Relaxed structures from a DFT study of these cases:
- a Si vacancy with added 3 H near the interface of Si2N2O on Si(001)
- a Si vacancy near the interface of Si2N2O on Si(001)

They can include metastable forms and reference structures, such as a clean host or a free molecule. Learned potentials proposed many of the starting structures, and made any amorphous part.

A periodic cell (H11N50O25Si160, net moment 1 μB), relaxed in r2SCAN:
246
Lattice="11.5491 0 0 0 11.5491 0 -0.0578 0.2343 28.0609" pbc="T T T"
O 7.356 7.468 0.106
N 11.322 0.238 0.17
N 3.497 3.336 0.356
Si 9.488 3.914 0.714
Si 6.532 11.486 0.67
Si 1.379 0.337 0.889
Si 5.097 3.703 0.914
Si 5.89 7.628 0.864
Si 1.363 7.771 0.907
Si 9.696 0.102 0.983
Si 10.477 7.809 0.982
Si 2.072 4.027 1.136
Si 1.898 9.813 2.028
Si 5.812 1.813 2.095
Si 9.62 5.872 2.067
Si 5.958 9.646 2.088
Si 9.523 2.066 2.244
Si 5.581 5.708 2.179
Si 9.754 9.675 2.24
Si 1.671 2.089 2.406
Si 1.922 5.983 2.359
Si 7.641 5.812 3.429
Si 3.897 9.76 3.365
Si 3.807 1.919 3.474
Si 7.621 1.991 3.579
Si 11.472 5.773 3.582
Si 7.783 9.62 3.553
Si 0.092 9.751 3.6
Si 11.358 2.043 3.731
Si 3.825 5.929 3.682
Si 3.829 0.046 4.871
Si 3.833 3.881 4.858
Si 7.669 3.94 4.881
Si 7.677 7.703 4.886
Si 11.537 7.766 4.891
Si 3.867 7.899 4.899
Si 7.696 11.581 4.893
Si 11.51 0.076 4.998
Si 11.475 3.948 5.035
Si 5.758 0.06 6.241
Si 5.744 3.94 6.235
Si 1.924 7.785 6.25
Si 1.925 0.07 6.279
Si 1.927 3.896 6.256
Si 9.539 3.938 6.317
Si 9.603 7.749 6.253
Si 5.771 7.803 6.278
Si 9.575 11.595 6.314
Si 1.92 1.996 7.633
Si 5.764 2.01 7.59
Si 9.577 1.996 7.643
Si 1.941 5.831 7.592
Si 5.74 5.847 7.618
Si 1.9 9.695 7.635
Si 5.767 9.72 7.644
Si 9.575 9.661 7.643
Si 9.588 5.854 7.65
Si 0.002 5.815 8.946
Si 3.848 2.022 8.97
Si 7.657 2.006 8.997
Si 11.524 2 8.97
Si 3.827 5.824 8.992
Si 7.664 5.846 8.995
Si 3.834 9.707 8.996
Si 7.671 9.706 9.022
Si 11.518 9.676 8.981
Si 3.838 0.119 10.332
Si 11.525 3.917 10.348
Si 0.006 7.723 10.305
Si 3.83 7.754 10.321
Si 7.651 7.761 10.344
Si 11.508 11.623 10.312
Si 7.679 0.101 10.368
Si 3.819 3.908 10.384
Si 7.678 3.918 10.376
Si 1.885 0.136 11.646
Si 9.619 7.725 11.626
Si 9.618 0.102 11.715
Si 1.87 3.931 11.744
Si 5.749 3.902 11.743
Si 9.617 3.89 11.748
Si 5.727 7.716 11.698
Si 1.919 7.765 11.682
Si 5.746 11.643 11.719
Si 9.633 9.653 12.938
Si 1.909 9.752 12.941
Si 9.584 5.853 13.048
Si 5.712 9.667 12.976
Si 1.828 1.999 13.101
Si 5.894 1.997 13.09
Si 5.749 5.807 13.112
Si 1.915 5.874 13.097
Si 9.699 1.979 13.176
H 3.169 1.98 13.757
Si 7.68 9.528 14.202
Si 3.785 9.692 14.322
Si 0.007 9.832 14.272
Si 11.497 5.994 14.387
Si 7.766 1.923 14.523
Si 3.841 5.822 14.498
Si 7.687 5.761 14.457
Si 0.026 2.051 14.687
H 4.002 1.113 15.484
H 3.33 2.917 15.641
Si 7.668 11.349 15.595
Si 7.615 7.726 15.726
Si 3.775 7.814 15.719
Si -0.015 8.005 15.662
Si 7.824 3.878 15.9
Si 0.035 4.203 15.859
Si 11.463 11.502 15.934
Si 3.852 11.285 16.014
Si 3.784 4.202 16.231
Si 9.566 8.219 16.913
Si 5.906 10.619 16.951
Si 1.843 7.889 17.101
Si 5.672 8.141 17.059
Si 5.903 3.673 17.243
Si 9.381 11.12 17.165
Si 9.749 4.418 17.318
Si 1.832 11.1 17.278
Si 1.792 4.723 17.393
O 9.293 1.004 18.007
N 1.875 9.449 18.006
N 1.648 6.362 18.075
N 9.107 9.591 18.054
N 6.088 2.186 18.267
H 10.081 3.348 18.283
O 5.321 7.243 18.428
O 1.49 3.535 18.512
Si 9.77 6.587 18.478
N 1.929 0.676 18.606
N 6.327 4.688 18.642
Si 6.164 0.487 18.737
N 8.253 7.162 19.09
Si 1.727 2.223 19.423
Si 5.511 5.969 19.435
Si 8.859 1.453 19.493
Si 6.649 3.253 19.515
Si 8.293 8.856 19.482
N 4.853 11.219 19.614
Si 3.313 0.355 19.717
Si 1.092 6.587 19.725
N 10.995 7.055 19.684
Si 1.635 9.47 19.708
N 7.506 0.476 19.886
H 7.908 6.683 19.918
O 6.807 9.386 19.936
N 3.373 2.063 19.965
N 8.25 3.01 19.974
N 4.111 5.139 20.006
O 0.056 9.675 20.048
N 2.088 7.932 20.372
O 10.133 1.165 20.453
N 2.508 10.647 20.614
Si 4.12 3.417 20.672
Si 10.825 8.421 20.742
N 1.336 5.324 20.797
O 6.273 6.479 20.841
Si 5.507 10.015 20.755
N 0.81 2.494 20.945
O 5.712 3.117 20.852
N 9.206 8.797 20.956
Si 2.998 5.479 21.25
N 4.721 8.594 21.439
Si 7.494 0.341 21.602
Si 10.849 2.07 21.599
Si 8.436 3.269 21.689
O 10.047 3.499 21.792
Si 1.338 3.908 21.793
Si 3.07 8.139 21.826
N 3.055 3.884 21.883
N 6.026 11.139 21.994
H 7.694 4.445 22.122
Si 5.903 7.457 22.115
O -0.033 8.222 22.203
Si 2.416 10.789 22.288
N 8.713 10.985 22.35
N 8.037 1.778 22.498
N 3.049 6.587 22.527
Si 8.67 9.302 22.498
O 3.608 0.197 22.715
N 7.153 8.488 22.762
O 1.067 11.425 22.856
N 2.595 9.273 23.003
Si 5.128 0.331 23.22
N 10.749 1.429 23.224
Si 9.134 0.724 23.42
N 5.168 2.042 23.387
H 6.048 2.539 23.427
N 0.802 4.265 23.442
N 5.375 6.39 23.47
H 6.763 8.829 23.642
Si 11.09 8.086 23.761
Si 0.808 1.091 23.899
O 7.941 6.067 23.861
N 10.529 6.505 23.937
N 9.719 9.128 23.931
N 2.197 2.128 23.963
Si 3.77 5.978 23.998
Si 3.871 2.612 24.303
N 3.491 4.319 24.448
Si 11.313 5.108 24.426
Si 6.522 5.969 24.612
Si 1.886 3.681 24.673
Si 2.19 9.374 24.657
Si 9.204 5.948 24.82
N 5.393 11.357 24.815
N 0.873 8.23 24.857
N 8.51 11.571 24.912
N 9.866 4.357 25.012
H 1.78 10.71 24.967
H 5.205 10.41 25.12
O 6.546 4.465 25.219
Si 9.194 10.04 25.293
N 3.203 6.793 25.412
O 0.561 0.724 25.461
O 3.453 9.306 25.748
O 6.431 7.11 25.779
N 0.662 5.543 25.878
Si 1.506 6.991 25.879
N 4.121 2.079 25.971
Si 5.407 0.972 26.071
N 6.851 1.955 26.146
O 8.066 9.197 26.123
O 8.914 6.69 26.238
N 9.783 1.744 26.323
N 1.624 3.246 26.338
O 10.405 10.497 26.289
Si 8.247 0.986 26.372
Si 9.753 3.439 26.442
Si 10.969 0.485 26.547
Si 6.866 3.624 26.595
Si 7.696 7.705 26.608
Si 3.548 7.949 26.654
Si 2.934 2.437 27.144
Si 0.788 4.427 27.258
N 8.36 3.888 27.36
N 1.988 7.676 27.395
O 5.438 11.652 27.457
O 5.772 4.245 27.57
H 10.023 8.184 27.629
N 10.779 3.986 27.692
O 4.716 8.025 27.731
O 2.402 1.015 27.784
N 8.134 0.29 28.005

A periodic cell (H11N50O25Si160, charge +1), relaxed in r2SCAN:
246
Lattice="11.5491 0 0 0 11.5491 0 -0.0578 0.2343 28.0609" pbc="T T T"
O 7.358 7.463 0.112
N 11.324 0.236 0.176
N 3.499 3.331 0.362
Si 9.488 3.913 0.717
Si 6.535 11.482 0.672
Si 1.382 0.332 0.893
Si 5.1 3.7 0.916
Si 5.893 7.625 0.869
Si 1.365 7.767 0.912
Si 9.698 0.099 0.988
Si 10.479 7.805 0.985
Si 2.075 4.023 1.142
Si 1.901 9.808 2.033
Si 5.815 1.809 2.095
Si 9.622 5.869 2.071
Si 5.962 9.642 2.092
Si 9.525 2.064 2.246
Si 5.584 5.703 2.181
Si 9.757 9.67 2.243
Si 1.674 2.084 2.409
Si 1.925 5.979 2.362
Si 7.643 5.807 3.43
Si 3.901 9.754 3.367
Si 3.811 1.913 3.474
Si 7.623 1.986 3.58
Si 11.475 5.767 3.583
Si 7.786 9.613 3.557
Si 0.095 9.743 3.604
Si 11.36 2.036 3.733
Si 3.829 5.922 3.684
Si 3.833 0.04 4.871
Si 3.837 3.874 4.856
Si 7.671 3.933 4.88
Si 7.679 7.695 4.888
Si -0.009 7.756 4.894
Si 3.871 7.892 4.899
Si 7.7 11.576 4.894
Si 11.514 0.069 4.998
Si 11.481 3.942 5.034
Si 5.761 0.054 6.24
Si 5.747 3.932 6.234
Si 1.93 7.776 6.249
Si 1.93 0.064 6.278
Si 1.933 3.888 6.254
Si 9.544 3.93 6.313
Si 9.605 7.736 6.255
Si 5.773 7.795 6.281
Si 9.579 11.588 6.314
Si 1.926 1.989 7.631
Si 5.768 2.003 7.589
Si 9.584 1.992 7.639
Si 1.948 5.821 7.59
Si 5.742 5.836 7.619
Si 1.905 9.687 7.631
Si 5.77 9.714 7.642
Si 9.577 9.652 7.637
Si 9.593 5.838 7.653
Si 0.011 5.8 8.944
Si -0.019 1.997 8.967
Si 3.853 2.015 8.969
Si 7.665 2.002 8.99
Si 3.83 5.81 8.995
Si 7.666 5.828 8.995
Si 3.836 9.701 8.995
Si 7.676 9.697 9.017
Si 11.521 9.664 8.971
Si 3.842 0.114 10.333
Si 0.008 7.712 10.294
Si 3.833 7.746 10.315
Si 7.661 7.749 10.334
Si 11.509 11.612 10.294
Si 7.693 0.094 10.354
Si -0.005 3.907 10.356
Si 3.828 3.894 10.393
Si 7.681 3.905 10.382
Si 1.878 0.134 11.633
Si 9.624 7.717 11.62
Si 9.628 0.102 11.704
Si 9.627 3.893 11.741
Si 1.919 7.745 11.67
Si 5.736 7.691 11.681
Si 5.765 11.641 11.7
Si 1.889 3.911 11.765
Si 5.756 3.886 11.755
Si 1.875 9.741 12.912
Si 5.758 9.652 12.933
Si 9.645 9.651 12.923
Si 9.585 5.854 13.047
Si 1.785 1.967 13.121
Si 5.924 1.973 13.129
Si 5.753 5.799 13.117
Si 1.913 5.867 13.101
Si 9.719 1.983 13.159
H 3.046 1.866 13.89
H 4.817 1.931 14.123
Si 7.697 9.531 14.196
Si 3.796 9.683 14.214
Si 0.002 9.827 14.279
Si 11.494 5.989 14.388
Si 7.825 1.948 14.511
Si 3.839 5.826 14.499
Si 7.688 5.762 14.464
Si -0.001 2.062 14.687
Si 7.723 11.372 15.56
H 3.386 2.889 15.674
Si 7.631 7.74 15.718
Si 3.76 7.839 15.744
Si -0.029 7.998 15.66
Si 7.838 3.885 15.911
Si 0.031 4.207 15.867
Si 11.445 11.515 15.92
Si 3.857 10.938 16.112
Si 3.793 4.204 16.257
Si 9.566 8.223 16.928
Si 6.004 10.658 16.96
Si 1.809 7.889 17.113
Si 5.679 8.144 17.068
Si 9.387 11.124 17.184
Si 5.916 3.688 17.257
Si 9.754 4.424 17.335
Si 1.756 11.1 17.315
Si 1.788 4.724 17.401
O 9.29 1.008 18.015
N 1.837 9.453 18.019
N 1.643 6.366 18.08
N 9.104 9.597 18.061
N 6.091 2.201 18.277
H 10.089 3.349 18.293
O 5.321 7.241 18.419
O 1.483 3.537 18.516
Si 9.77 6.589 18.493
N 1.929 0.685 18.604
N 6.34 4.702 18.651
Si 6.165 0.513 18.766
N 8.25 7.168 19.092
Si 1.724 2.234 19.437
Si 5.513 5.973 19.448
Si 8.864 1.462 19.506
Si 6.659 3.268 19.529
Si 8.291 8.858 19.497
N 4.852 11.222 19.606
Si 3.312 0.36 19.726
Si 1.091 6.589 19.74
N 10.994 7.059 19.693
Si 1.625 9.471 19.734
N 7.508 0.486 19.896
H 7.9 6.688 19.917
O 6.802 9.394 19.927
N 3.374 2.068 19.962
N 8.257 3.019 19.983
N 4.112 5.142 20.008
O 0.046 9.678 20.061
N 2.088 7.936 20.379
O 10.14 1.168 20.456
N 2.501 10.655 20.617
Si 4.122 3.419 20.679
N 1.338 5.323 20.802
O 6.275 6.493 20.843
Si 10.82 8.421 20.759
Si 5.508 10.018 20.764
O 5.715 3.123 20.857
N 0.813 2.496 20.952
N 9.2 8.796 20.968
Si 3.001 5.48 21.258
N 4.721 8.597 21.439
Si 7.498 0.347 21.616
Si 10.852 2.07 21.61
Si 8.443 3.275 21.703
O 10.054 3.502 21.797
Si 1.34 3.909 21.807
Si 3.073 8.141 21.838
N 3.058 3.885 21.886
N 6.025 11.148 21.993
H 7.699 4.452 22.13
Si 5.902 7.461 22.127
O -0.032 8.223 22.211
Si 2.417 10.796 22.298
N 8.716 10.988 22.356
N 8.043 1.781 22.506
N 3.052 6.589 22.531
Si 8.669 9.306 22.514
O 3.612 0.211 22.697
N 7.147 8.499 22.768
O 1.068 11.43 22.862
N 2.6 9.28 23.009
Si 5.126 0.34 23.223
N 10.752 1.431 23.232
Si 9.138 0.725 23.432
N 5.168 2.051 23.388
N 0.803 4.265 23.447
H 6.05 2.541 23.456
N 5.377 6.391 23.472
H 6.755 8.842 23.647
Si 11.091 8.087 23.773
Si 0.812 1.094 23.91
O 7.943 6.072 23.862
N 10.531 6.506 23.942
N 9.719 9.129 23.939
N 2.198 2.133 23.967
Si 3.773 5.979 24.007
Si 3.872 2.615 24.313
Si 11.313 5.108 24.431
N 3.491 4.322 24.452
Si 6.526 5.971 24.617
Si 1.886 3.686 24.685
Si 2.192 9.376 24.667
Si 9.204 5.948 24.823
N 5.388 11.359 24.814
N 0.876 8.231 24.862
N 8.509 11.57 24.918
N 9.866 4.357 25.014
H 1.784 10.714 24.97
H 5.204 10.411 25.117
O 6.551 4.466 25.219
Si 9.194 10.04 25.304
N 3.207 6.797 25.415
O 0.565 0.723 25.469
O 6.431 7.112 25.782
O 3.455 9.309 25.756
N 0.672 5.536 25.877
Si 1.511 6.99 25.884
N 4.123 2.078 25.976
Si 5.408 0.971 26.076
N 6.852 1.954 26.148
O 8.067 9.196 26.131
O 8.914 6.688 26.242
N 9.785 1.744 26.326
N 1.626 3.241 26.346
O 10.409 10.497 26.294
Si 8.248 0.987 26.379
Si 9.754 3.439 26.445
Si 10.971 0.485 26.554
Si 6.867 3.624 26.598
Si 7.696 7.704 26.614
Si 3.551 7.951 26.661
Si 2.936 2.432 27.151
Si 0.791 4.424 27.265
N 8.361 3.886 27.364
N 1.99 7.673 27.4
O 5.442 11.646 27.458
O 5.771 4.244 27.57
H 10.027 8.18 27.632
N 10.78 3.989 27.694
O 4.72 8.025 27.737
O 2.406 1.009 27.789
N 8.137 0.289 28.01

A periodic cell (H11N50O25Si160, charge +1), relaxed in r2SCAN:
246
Lattice="11.5491 0 0 0 11.5491 0 -0.0578 0.2343 28.0609" pbc="T T T"
O 7.361 7.462 0.112
N 11.327 0.235 0.175
N 3.502 3.331 0.36
Si 9.491 3.914 0.716
Si 6.539 11.483 0.673
Si 1.385 0.333 0.892
Si 5.102 3.7 0.917
Si 5.896 7.624 0.869
Si 1.369 7.767 0.91
Si 9.702 0.101 0.987
Si 10.483 7.808 0.985
Si 2.077 4.024 1.138
Si 1.907 9.81 2.029
Si 5.82 1.811 2.099
Si 9.627 5.872 2.073
Si 5.966 9.643 2.091
Si 9.53 2.067 2.247
Si 5.59 5.705 2.185
Si 9.762 9.674 2.243
Si 1.679 2.087 2.408
Si 1.93 5.98 2.362
Si 7.651 5.813 3.436
Si 3.905 9.76 3.365
Si 3.815 1.918 3.475
Si 7.629 1.992 3.582
Si 11.481 5.773 3.585
Si 7.791 9.621 3.555
Si 0.103 9.75 3.599
Si 11.367 2.043 3.733
Si 3.833 5.927 3.685
Si 3.839 0.046 4.871
Si 3.842 3.88 4.859
Si 7.679 3.939 4.886
Si 7.688 7.707 4.891
Si 0 7.767 4.891
Si 3.876 7.901 4.898
Si 7.706 11.582 4.896
Si 11.523 0.075 4.996
Si 11.487 3.948 5.036
Si 5.767 0.062 6.24
Si 5.754 3.94 6.236
Si 1.937 7.789 6.25
Si 1.937 0.071 6.278
Si 1.939 3.895 6.257
Si 9.554 3.937 6.319
Si 5.778 7.807 6.279
Si 9.618 7.757 6.254
Si 9.589 11.596 6.312
Si 1.934 1.996 7.632
Si 5.775 2.01 7.59
Si 9.595 1.994 7.642
Si 1.952 5.833 7.587
Si 5.747 5.849 7.615
Si 9.6 5.86 7.643
Si 1.912 9.699 7.635
Si 5.775 9.725 7.645
Si 9.592 9.67 7.648
Si 0.015 5.823 8.939
Si -0.006 2 8.973
Si 3.861 2.022 8.97
Si 7.675 2.003 8.987
Si 3.835 5.825 8.99
Si 7.678 5.852 8.983
Si -0.011 9.691 8.987
Si 3.842 9.716 8.999
Si 7.683 9.71 9.017
Si -0.008 0.086 10.332
Si 3.854 0.127 10.344
Si -0.016 3.926 10.338
Si 7.704 3.924 10.349
Si 0.008 7.731 10.295
Si 3.837 7.758 10.314
Si 7.662 7.765 10.336
Si 7.696 0.1 10.363
Si 3.831 3.91 10.383
Si 9.628 7.729 11.624
Si 9.634 0.1 11.709
Si 1.92 0.163 11.686
Si 1.877 3.935 11.74
Si 5.787 3.903 11.706
Si 9.63 3.891 11.739
Si 5.737 7.727 11.685
Si 1.923 7.788 11.668
Si 5.77 11.642 11.715
Si 9.636 9.654 12.937
Si 9.584 5.852 13.039
Si 5.721 9.666 12.98
Si 1.912 9.759 12.952
Si 1.778 2.041 13.144
Si 5.928 2.014 13.092
Si 5.786 5.807 13.076
Si 1.872 5.896 13.067
Si 9.697 1.976 13.163
H 3.01 2.123 13.966
H 4.773 2.071 14.016
Si 7.688 9.524 14.207
Si 3.789 9.679 14.321
Si 0.004 9.834 14.276
Si 3.846 5.799 14.403
Si 11.487 5.996 14.396
Si 7.8 1.915 14.516
Si 7.695 5.762 14.459
Si -0.025 2.041 14.688
H 3.871 1.131 15.587
Si 7.662 11.346 15.597
Si 7.617 7.723 15.732
Si -0.028 8.006 15.663
Si 0.008 4.188 15.848
Si 3.772 7.777 15.758
Si 7.844 3.87 15.885
Si 11.446 11.496 15.942
Si 3.817 11.263 16.053
Si 3.849 4.481 16.3
Si 9.563 8.213 16.928
Si 5.895 10.615 16.953
Si 1.811 7.873 17.116
Si 5.681 8.129 17.074
Si 9.367 11.113 17.176
Si 5.945 3.658 17.251
Si 9.744 4.418 17.338
Si 1.805 11.074 17.3
Si 1.743 4.72 17.393
O 9.282 1 18.01
N 1.847 9.424 18.018
N 1.603 6.348 18.08
N 9.098 9.585 18.061
N 6.082 2.179 18.265
H 10.087 3.334 18.281
O 5.326 7.228 18.436
O 1.518 3.51 18.489
Si 9.766 6.583 18.498
N 1.918 0.657 18.617
N 6.333 4.676 18.647
Si 6.159 0.472 18.747
N 8.245 7.157 19.097
Si 1.724 2.206 19.43
Si 5.513 5.957 19.45
Si 8.856 1.444 19.501
Si 6.647 3.238 19.527
Si 8.287 8.85 19.496
N 4.848 11.206 19.616
Si 3.306 0.337 19.726
Si 1.077 6.576 19.748
N 10.982 7.044 19.707
Si 1.623 9.452 19.725
N 7.499 0.471 19.891
H 7.9 6.678 19.925
O 6.799 9.38 19.936
N 3.37 2.046 19.966
N 8.249 3.003 19.976
N 4.11 5.121 20.003
O 0.046 9.664 20.058
N 2.081 7.915 20.38
O 10.132 1.153 20.452
N 2.505 10.628 20.621
Si 4.116 3.397 20.679
N 1.335 5.303 20.797
O 6.273 6.467 20.85
Si 10.815 8.416 20.762
Si 5.502 10.003 20.766
N 0.806 2.486 20.941
O 5.708 3.099 20.856
N 9.196 8.789 20.969
Si 2.998 5.463 21.253
N 4.718 8.579 21.441
Si 7.489 0.334 21.611
Si 10.847 2.058 21.601
Si 8.437 3.264 21.695
O 10.049 3.49 21.788
Si 1.337 3.893 21.803
Si 3.069 8.125 21.835
N 3.054 3.869 21.885
N 6.02 11.132 21.997
H 7.695 4.441 22.123
Si 5.9 7.447 22.127
O -0.034 8.221 22.215
Si 2.414 10.776 22.298
N 8.709 10.978 22.356
N 8.036 1.772 22.5
N 3.049 6.571 22.528
Si 8.663 9.296 22.514
O 3.605 11.736 22.716
N 7.144 8.485 22.77
O 1.064 11.416 22.857
N 2.595 9.26 23.011
Si 5.123 0.324 23.227
N 10.749 1.421 23.225
Si 9.134 0.717 23.426
N 5.164 2.035 23.387
H 6.046 2.528 23.442
N 0.799 4.254 23.445
N 5.375 6.381 23.475
H 6.751 8.828 23.648
Si 11.089 8.083 23.775
Si 0.808 1.081 23.903
O 7.941 6.065 23.864
N 10.53 6.501 23.941
N 9.715 9.123 23.941
N 2.194 2.121 23.965
Si 3.77 5.968 24.005
Si 3.869 2.604 24.308
Si 11.312 5.102 24.428
N 3.488 4.311 24.45
Si 6.524 5.964 24.619
Si 1.883 3.674 24.68
Si 2.193 9.366 24.667
Si 9.204 5.944 24.823
N 5.393 11.351 24.82
N 0.872 8.227 24.868
N 8.51 11.568 24.918
N 9.866 4.353 25.015
H 1.792 10.708 24.964
H 5.215 10.403 25.126
O 6.549 4.459 25.221
Si 9.192 10.037 25.304
N 3.205 6.788 25.414
O 0.561 0.712 25.464
O 6.43 7.104 25.785
O 3.455 9.3 25.758
N 0.669 5.532 25.875
Si 1.509 6.984 25.884
N 4.123 2.073 25.974
Si 5.409 0.967 26.076
O 8.062 9.194 26.13
N 6.853 1.952 26.151
O 8.915 6.687 26.241
N 9.787 1.741 26.328
N 1.625 3.235 26.344
O 10.403 10.493 26.3
Si 8.25 0.984 26.378
Si 9.755 3.436 26.445
Si 10.971 0.48 26.552
Si 6.868 3.621 26.599
Si 7.696 7.7 26.612
Si 3.552 7.941 26.66
Si 2.938 2.431 27.149
Si 0.792 4.42 27.261
N 8.363 3.884 27.366
N 1.992 7.665 27.401
O 5.442 11.649 27.463
O 5.775 4.245 27.573
H 10.028 8.179 27.632
N 10.782 3.986 27.695
O 4.72 8.017 27.739
O 2.41 1.008 27.789
N 8.139 0.289 28.012

A periodic cell (H11N50O25Si160, charge +1), relaxed in r2SCAN:
246
Lattice="11.5491 0 0 0 11.5491 0 -0.0578 0.2343 28.0609" pbc="T T T"
O 7.358 7.463 0.111
N 11.323 0.223 0.177
N 3.498 3.312 0.364
Si 9.49 3.901 0.722
Si 6.534 11.468 0.669
Si 1.38 0.315 0.898
Si 5.098 3.683 0.919
Si 5.893 7.615 0.873
Si 1.364 7.749 0.919
Si 9.697 0.082 0.99
Si 10.478 7.787 0.995
Si 2.074 4.002 1.149
Si 1.892 9.787 2.05
Si 5.813 1.791 2.098
Si 9.621 5.851 2.083
Si 5.959 9.628 2.098
Si 5.583 5.688 2.183
Si 9.524 2.046 2.25
Si 9.754 9.653 2.253
Si 1.672 2.063 2.417
Si 1.923 5.959 2.37
Si 7.638 5.786 3.439
Si 3.897 9.731 3.38
Si 3.81 1.89 3.481
Si 7.621 1.964 3.586
Si 11.473 5.743 3.597
Si 7.781 9.593 3.566
Si 0.085 9.714 3.628
Si 11.358 2.011 3.742
Si 3.828 5.899 3.691
Si 3.836 3.85 4.865
Si 7.665 3.911 4.889
Si 7.671 7.672 4.9
Si 11.528 7.722 4.925
Si 3.868 7.865 4.914
Si 3.829 11.567 4.883
Si 7.693 11.556 4.904
Si 11.506 0.046 5.017
Si 11.476 3.915 5.047
Si 5.743 3.903 6.248
Si 1.931 3.858 6.264
Si 9.536 3.902 6.325
Si 1.93 7.742 6.27
Si 9.582 7.695 6.287
Si 5.769 7.762 6.3
Si 1.926 11.587 6.292
Si 5.756 11.579 6.254
Si 9.566 11.565 6.333
Si 1.923 1.962 7.647
Si 5.76 1.976 7.609
Si 1.948 5.781 7.613
Si 5.734 5.799 7.643
Si 1.906 9.658 7.645
Si 9.564 1.971 7.66
Si 9.557 5.79 7.694
Si 9.568 9.624 7.653
Si 5.767 9.686 7.654
Si -0.001 5.786 8.948
Si 3.848 1.983 8.993
Si 7.646 1.968 9.025
Si 11.519 1.983 8.972
Si 3.832 5.76 9.028
Si 11.518 9.646 8.979
Si 3.839 9.667 9.011
Si 7.668 9.656 9.035
Si 7.625 5.741 9.063
Si 0.017 7.697 10.303
Si 3.84 7.707 10.328
Si 7.659 7.698 10.342
Si 11.51 11.599 10.297
Si 3.817 3.843 10.448
Si 11.504 3.9 10.352
Si 3.858 11.629 10.351
Si 7.692 11.605 10.375
Si 7.583 3.806 10.506
Si 1.882 0.133 11.628
Si 9.63 7.687 11.617
Si 5.746 7.591 11.688
Si 1.929 7.753 11.684
Si 5.778 11.549 11.734
Si 9.635 11.626 11.711
Si 1.843 3.932 11.754
Si 9.601 3.872 11.754
Si 5.639 3.688 11.969
Si 5.742 9.546 12.93
Si 9.649 9.62 12.919
Si 1.938 9.761 12.92
Si 1.805 1.994 13.086
Si 9.573 5.835 13.057
Si 1.915 5.879 13.112
Si 9.713 1.967 13.158
Si 5.732 5.723 13.157
Si 5.756 1.661 13.433
H 3.125 1.988 13.775
Si 7.703 9.486 14.187
Si 0.031 9.789 14.245
Si 3.833 9.807 14.276
Si 11.491 5.99 14.385
Si 7.839 1.885 14.547
Si 7.686 5.737 14.48
Si 3.83 5.932 14.529
Si 0.027 2.098 14.671
Si 4.54 0.279 15.256
H 3.377 3.033 15.55
Si 7.845 11.315 15.569
Si 7.612 7.717 15.737
Si -0.032 7.995 15.665
Si 3.767 7.958 15.732
Si 11.431 11.523 15.827
Si 7.849 3.854 15.915
Si 0.037 4.222 15.877
H 3.42 0.988 15.951
Si 3.801 4.282 16.234
Si 5.988 10.748 16.833
Si 9.562 8.197 16.923
Si 5.673 8.212 17.05
Si 1.824 7.91 17.091
Si 5.913 3.712 17.238
Si 9.43 11.082 17.215
Si 9.759 4.404 17.346
Si 1.803 4.746 17.392
Si 1.424 11.093 17.468
O 9.333 0.981 18.014
N 1.82 9.504 18.025
N 1.655 6.391 18.072
N 9.142 9.569 18.082
N 6.08 2.229 18.261
H 10.122 3.329 18.296
O 5.325 7.291 18.412
O 1.491 3.562 18.513
Si 9.779 6.573 18.495
N 1.87 0.694 18.62
N 6.34 4.727 18.634
Si 6.162 0.529 18.7
N 8.264 7.152 19.103
Si 1.714 2.269 19.447
Si 5.514 6.007 19.422
Si 8.866 1.466 19.488
Si 6.659 3.288 19.507
Si 8.301 8.842 19.501
N 4.852 11.224 19.559
Si 3.317 0.362 19.71
Si 1.102 6.597 19.73
N 11.006 7.065 19.688
Si 1.644 9.471 19.763
N 7.502 0.494 19.859
N 3.37 2.072 19.924
H 7.913 6.669 19.926
O 6.813 9.399 19.909
N 8.257 3.026 19.962
N 4.116 5.159 19.988
O 0.064 9.678 20.075
O 10.139 1.18 20.449
N 2.11 7.939 20.374
Si 4.127 3.431 20.647
N 2.517 10.668 20.62
Si 5.511 10.026 20.733
O 5.715 3.133 20.836
N 1.346 5.335 20.797
O 6.272 6.504 20.832
Si 10.825 8.416 20.763
N 0.808 2.512 20.952
N 9.207 8.791 20.972
Si 3.011 5.487 21.246
N 4.729 8.608 21.43
Si 7.494 0.352 21.582
Si 10.844 2.082 21.607
Si 8.436 3.281 21.684
O 10.047 3.513 21.79
Si 1.345 3.923 21.807
Si 3.09 8.144 21.841
N 3.065 3.885 21.863
N 6.017 11.16 21.961
H 7.689 4.457 22.108
Si 5.907 7.467 22.121
O -0.021 8.215 22.212
Si 2.426 10.804 22.306
N 8.707 10.992 22.339
N 8.039 1.784 22.482
N 3.062 6.59 22.526
Si 8.669 9.31 22.51
O 3.615 0.219 22.71
N 7.151 8.501 22.767
O 1.07 11.435 22.854
N 2.606 9.282 23.008
Si 5.138 0.344 23.212
N 10.747 1.434 23.223
Si 9.129 0.727 23.418
N 5.171 2.054 23.383
H 6.048 2.554 23.45
N 0.809 4.275 23.443
N 5.383 6.393 23.468
H 6.763 8.835 23.651
Si 11.094 8.087 23.773
Si 0.807 1.098 23.905
O 7.946 6.068 23.86
N 10.532 6.508 23.948
N 9.726 9.136 23.93
N 2.192 2.139 23.959
Si 3.779 5.978 24.005
Si 3.869 2.61 24.307
N 3.494 4.32 24.445
Si 11.315 5.11 24.433
Si 6.529 5.97 24.616
Si 1.887 3.69 24.686
Si 2.196 9.374 24.668
Si 9.205 5.946 24.825
N 5.407 11.357 24.8
N 0.881 8.228 24.862
N 8.512 11.572 24.909
N 9.87 4.356 25.015
H 1.785 10.714 24.964
H 5.231 10.406 25.099
O 6.552 4.467 25.222
Si 9.196 10.043 25.298
N 3.211 6.796 25.412
O 0.561 0.721 25.462
O 6.432 7.113 25.778
O 3.455 9.307 25.759
N 0.681 5.528 25.876
Si 1.515 6.985 25.885
N 4.118 2.063 25.969
Si 5.412 0.964 26.07
N 6.853 1.951 26.146
O 8.069 9.194 26.121
O 8.912 6.685 26.242
N 9.786 1.741 26.328
N 1.628 3.234 26.345
O 10.408 10.495 26.29
Si 8.25 0.983 26.378
Si 9.755 3.436 26.446
Si 10.972 0.482 26.555
Si 6.868 3.62 26.599
Si 7.697 7.704 26.613
Si 3.552 7.947 26.664
Si 2.934 2.416 27.151
Si 0.794 4.414 27.269
N 8.362 3.882 27.365
N 1.992 7.665 27.403
O 5.446 11.635 27.449
O 5.767 4.23 27.572
H 10.024 8.165 27.642
N 10.781 3.985 27.695
O 4.721 8.017 27.738
O 2.401 0.993 27.788
N 8.137 0.277 28.006
